First-principles data

Crystal & Case & Functional & Remark & Result \\
\hline
Al(N(CH3)2)3 adsorbed on Al/Ni-terminated NiAl(110) precovered with 21.9 Ni per nm² & periodic surface cell of 1.64 square nanometres & RPBE//rev-vdW-DF2 & the same calculation in rev-vdW-DF2 missed its lab check on clean surfaces; may include the slab's own magnetism; the program warned about an electronic state & E_ad (negative = bound) -1.52 eV; E_ads − E_ads(clean surface), positive if weaker -0.77 eV \\
Ir(Me-amd)(CO)2 adsorbed on Ir(111) precovered with 6.2 CH3 per nm² & 1.61 nm² cell, Me-amd: N,N'-dimethylacetamidinate & rev-vdW-DF2 & this method missed its lab check on clean surfaces & E_ad (negative = bound) -1.79 eV; E_ads − E_ads(clean surface), positive if weaker 1.60 eV \\
SiH2Cl2 adsorbed on Si-terminated RhSi(011) (MnP type, axes b < a < c) carrying 17.7 preadsorbed F per nm² & periodic surface cell of 1.58 square nanometres & optB88-vdW//rev-vdW-DF2 & the same calculation in rev-vdW-DF2 missed its lab check on clean surfaces; the surface itself rearranges; the layer rearranges into a lower form than its reference; an adsorbed state may be short-lived; the layer has a lower arrangement that the search missed; may include a further rebuilding of the surface & E_ad (negative = bound) -0.46 eV; E_ads − E_ads(clean surface), positive if weaker 0.09 eV \\
hexafluorobutadiene adsorbed on amorphous HfO2 with 6.7 F per nm² & molecular adsorbate, areal density 0.84 nm⁻² & RPBE-D3//r2SCAN+rVV10 & not checked against measurements; one small patch, and a learned potential made the glass; the surface is metastable, as it has a lower form & energy of adsorption, negative when adsorption is favorable -0.40 eV \\
atomic F adsorbed on Co/Si-terminated CoSi2(110) & - & RPBE//rev-vdW-DF2 & the same calculation in rev-vdW-DF2 missed its lab check & E_ad (negative = bound) -4.60 eV; ΔE_form (ref. HF(g) and H2(g)) -0.92 eV \\
atomic I adsorbed on Ru(0001) precovered with 1.3 cod per nm² & 1.59 nm² cell, cod: 1,5-cyclooctadiene & RPBE//rev-vdW-DF2 & the same calculation in rev-vdW-DF2 missed its lab check on clean surfaces & E_ad (negative = bound) -2.85 eV \\
AlH(CH3)Cl adsorbed on the Al/Ru termination of RuAl(110) & - & optB88-vdW//rev-vdW-DF2 & the same calculation in rev-vdW-DF2 missed its lab check & E_ad (negative = bound) -2.82 eV; reaction energy to form it from solid aluminum and gaseous CH4, HCl and H2 -3.06 eV \\
Ti(OiPr)4 adsorbed on bare wurtzite ZnO(10-10) & coverage 0.54 per nm², intact & r2SCAN+rVV10 & not checked against measurements & energy of adsorption, negative when adsorption is favorable -3.71 eV \\
adsorbed CF4 on a bare β-Si3N4 (0001) surface & molecular adsorbate, areal density 0.67 nm⁻² & rev-vdW-DF2//r2SCAN+rVV10 & not checked against measurements; the surface is metastable, as it has a lower form; at best metastable, as a reacted form is lower in r2SCAN+rVV10 & energy of adsorption, negative when adsorption is favorable -0.23 eV \\
Sn(NMe2)4 adsorbed on clean Ni(111) & molecular adsorbate, areal density 1.20 nm⁻² & r2SCAN+rVV10 & this method missed its lab check & energy of adsorption, negative when adsorption is favorable -3.54 eV \\
CH3C(O)CHCCH2 adsorbed on Si-terminated IrSi(011) (axes b < a < c) precovered with 2.5 OH per nm² & periodic surface cell of 1.57 square nanometres & rev-vdW-DF2 & this method missed its lab check on clean surfaces & E_ad (negative = bound) -3.04 eV; E_ads − E_ads(clean surface), positive if weaker -0.10 eV \\
SiH(NMe2)3 adsorbed on fluorinated rutile TiO2(110), with 5.2 terminal F and 5.2 bridging F per nm² & molecular adsorbate, areal density 0.87 nm⁻² & r2SCAN+rVV10 & not checked against measurements; the gap nearly closes, so it's sensitive to the cell and method; depends on the slab's thickness; the surface is metastable, as it has a lower form; at best metastable, as a reacted form is lower in r2SCAN+rVV10 & energy of adsorption, negative when adsorption is favorable -1.22 eV \\
SiCl2 adsorbed on Si-terminated tetragonal WSi2(112) precovered with 4.8 N per nm² & 1.24 nm² cell & r2SCAN+rVV10//rev-vdW-DF2 & the same calculation in rev-vdW-DF2 missed its lab check on clean surfaces; the surface itself rearranges; the layer has a lower arrangement that the search missed & E_ad (negative = bound) -2.51 eV; E_ads − E_ads(clean surface), positive if weaker 0.10 eV \\
I/MoSi2(112) (tetragonal, Si termination, Cl precoverage 8.1 nm⁻²) & periodic surface cell of 1.24 square nanometres & rev-vdW-DF2 & this method missed its lab check on clean surfaces; the surface itself rearranges; the layer rearranges into a higher form than its reference, and a lower one may exist; the layer has a lower arrangement that the search missed; may include a further rebuilding of the surface & E_ad (negative = bound) -1.47 eV; E_ads − E_ads(clean surface), positive if weaker 1.24 eV \\
Al(CH3)3 on N(CH3)2-precovered Mo(321) (3.6 N(CH3)2/nm²) & periodic surface cell of 1.11 square nanometres & optB88-vdW//rev-vdW-DF2 & the same calculation in rev-vdW-DF2 missed its lab check on clean surfaces; the layer rearranges into a higher form than its reference, and a lower one may exist; an adsorbed state may be short-lived; it may split as it lands & E_ad (negative = bound) -0.53 eV; E_ads − E_ads(clean surface), positive if weaker 1.84 eV \\
CF2 adsorbate on the (110) face of fluorinated rutile GeO2, 5.6 terminal F/nm² and 5.6 bridging F/nm² & molecular adsorbate, areal density 0.93 nm⁻² & ωB97M-V//r2SCAN+rVV10 & not checked against measurements; depends on the slab's thickness; at best metastable, as a reacted form is lower in r2SCAN+rVV10 & energy of adsorption, negative when adsorption is favorable -0.26 eV \\
HCl adsorbed on Al-terminated Ni2Al3(10-11) & - & RPBE//rev-vdW-DF2 & the same calculation in rev-vdW-DF2 missed its lab check; some starts fell apart, so it may be short-lived & E_ad (negative = bound) -0.01 eV \\
SiH4 adsorbed on Ru/Si-terminated CsCl-type RuSi(110) precovered with 7.2 Cl per nm² & 0.97 nm² cell & rev-vdW-DF2 & this method missed its lab check on clean surfaces; the surface itself rearranges; the layer rearranges into a higher form than its reference, and a lower one may exist & E_ad (negative = bound) -0.97 eV \\
CHCOH adsorbed on Al/Cu-terminated η2-CuAl(001) (axes b < c < a) & - & RPBE//rev-vdW-DF2 & the same calculation in rev-vdW-DF2 missed its lab check & E_ad (negative = bound) -2.06 eV; E_form (ref. CH4(g), H2O(g), H2(g)) 3.58 eV \\
CO on unpassivated IrO2(110) & molecular adsorbate, areal density 0.83 nm⁻² & r2SCAN+rVV10 & this method missed its lab check; the thin slab distorts & energy of adsorption, negative when adsorption is favorable -2.64 eV \\
O2 on Rh(211) with 1.7 preadsorbed MeCp ligands per nm² & periodic surface cell of 1.78 square nanometres & rev-vdW-DF2 & this method missed its lab check on clean surfaces; the layer rearranges into a lower form than its reference; it may split as it lands & E_ad (negative = bound) -2.38 eV \\
NH2 on unpassivated NiO(100) & molecular adsorbate, areal density 0.73 nm⁻² & HSE06-D3//r2SCAN+rVV10 & not checked against measurements; no Hubbard U & energy of adsorption, negative when adsorption is favorable -0.95 eV \\
CH3 adsorbed on the N(CH3)2-precovered Si-terminated NbSi2(10-12) surface (3.9 N(CH3)2/nm²) & periodic surface cell of 1.53 square nanometres & rev-vdW-DF2 & this method missed its lab check on clean surfaces & E_ad (negative = bound) -2.19 eV; E_ads − E_ads(clean surface), positive if weaker 0.36 eV \\
SiH2(NHtBu)2 adsorbed on bare Ta(110) & molecular adsorbate, areal density 0.81 nm⁻² & r2SCAN+rVV10 & this method missed its lab check; at best metastable, as a reacted form is lower in r2SCAN+rVV10 & energy of adsorption, negative when adsorption is favorable -3.53 eV \\
AlH3(N(CH3)3) adsorbed on Al-terminated Al3Ti(110) precovered with 3.6 N(CH3)2 per nm² & periodic surface cell of 1.4 square nanometres & optB88-vdW//rev-vdW-DF2 & the same calculation in rev-vdW-DF2 missed its lab check on clean surfaces; an adsorbed state may be short-lived; it may split as it lands & E_ad (negative = bound) -0.70 eV \\
OH adsorbed on α-cristobalite SiO2(101) with 4.9 Si-H per nm² & molecular adsorbate, areal density 0.61 nm⁻² & r2SCAN+rVV10 & not checked against measurements; at best metastable, as a reacted form is lower in r2SCAN+rVV10 & energy of adsorption, negative when adsorption is favorable -0.14 eV \\
Ti(C6H6)2 surface species on the silicon termination of C54-TiSi2(111) with C6H6 preadsorbed at an areal density of 1.7 nm⁻² & periodic surface cell of 1.82 square nanometres & rev-vdW-DF2 & this method missed its lab check on clean surfaces & E_ad (negative = bound) -1.25 eV \\
AlCpCl2 adsorbed on Al-terminated D023-ZrAl3(110) & - & rev-vdW-DF2 & this method missed its lab check & E_ad (negative = bound) -2.34 eV; reaction energy to form it from solid aluminum and gaseous CH4, HCl and H2 1.31 eV \\
Si2H6 adsorbed on hydroxylated β-Ga2O3(010) with 5.8 terminal OH and 5.8 bridging OH per nm² & molecular adsorbate, areal density 0.73 nm⁻² & RPBE-D3//r2SCAN+rVV10 & not checked against measurements & energy of adsorption, negative when adsorption is favorable -0.41 eV \\
GaMe3 adsorbed on GaN(10-10), with one NH2 on each top Ga and one H on each top N & molecular adsorbate, areal density 1.01 nm⁻² & ωB97M-V//r2SCAN+rVV10 & not checked against measurements & energy of adsorption, negative when adsorption is favorable -1.16 eV \\
ZnEt2 adsorbed on hydroxylated MgO(111), with 13.1 bridging OH per nm² & molecular adsorbate, areal density 1.09 nm⁻² & ωB97M-V//r2SCAN+rVV10 & not checked against measurements & energy of adsorption, negative when adsorption is favorable -0.74 eV \\
adsorbed Si2H6 on the Si-terminated (111) surface of NiSi2 at a preadsorbed Si coverage of 15.6 atoms nm⁻² & periodic surface cell of 1.15 square nanometres & rev-vdW-DF2 & this method missed its lab check on clean surfaces & E_ad (negative = bound) -0.32 eV; E_ads − E_ads(clean surface), positive if weaker 0.04 eV \\